DFT results

a free-standing (011) film of 8 cation layers cut from polar orthorhombic (Pca21) HfO2, polar axis c, with 1 × (O replaced by N on the positive face and H⁺ added on the negative face) per 37 Å² cell
functional: r2SCAN+rVV10
remark: not checked against measurements
average bond distance in metal layer 7 counting from the positively polarised surface: 2.137 Å
average bond distance in metal layer 8 counting from the positively polarised surface: 2.080 Å

unsupported GaN(110) film (NaCl structure, Fm-3m, 16 cation layers), bare
functional: r2SCAN+rVV10
remark: not checked against measurements
average bond length in cation layer 7 from the surface (averaged over both surfaces): 2.105 Å
average bond length in cation layer 8 from the surface (averaged over both surfaces): 2.108 Å